{"compound": "Pu4SeS3", "space_group": "Pm-3m", "system": "+2.4% biaxial strain in the (001) plane, other dimensions held", "method": "LDA", "magnetic moment [μB/atom]": 2.74}